Simulation summary

formula	symmetry	case	method	remark	room-temperature resistivity [uOhm cm]	experiment
BaLaRh₂Ge₂	P4mm	-	GGA-PBEsol	-	59.8	-
Mg₃Pd₄In₂	P3̄m1	-	GGA-PBEsol	-	10.6	-
NbW	Pm-3m	-	GGA-PBEsol	-	4.0	-
NiCuAl	Imm2	-	r²SCAN	-	7.2	-
Ca₂RhN₂	I4/mmm	-	GGA-PBEsol	-	37.7	-
TiWCu	P4/nmm	+3.6% biaxial strain in the (110) plane, other dimensions held	GGA-PBEsol	-	17.5	-
CaMgPd₂Zn	I4̄m2	-	GGA-PBEsol	-	8.2	-
L12 PtPd₃	-	-	r²SCAN	-	10.9	-
Zr₃Ti₃Sn₂P	P6̄2m	-	r²SCAN	doubtful	54.2	-
TiZn₂Ge	P4/mmm	on the lattice of HfZn2Ge	GGA-PBEsol	-	14.6	-
Y₂CuPd	Fm3̄m	-	GGA-PBEsol	-	21.0	-
RuO2	P42/mnm	-	GGA-PBEsol	-	39.1	resistivity 50 μΩ cm
LaZnAl	Imm2	-	r²SCAN	doubtful	61.8	-
HfTaTi2N4	Pmm2	-	GGA-PBEsol	-	21.6	-
YLaAl2Si2	P-3m1	-	GGA-PBEsol	-	25.1	-
YScNi₂Al₄	Amm2	-	GGA-PBEsol	-	23.5	-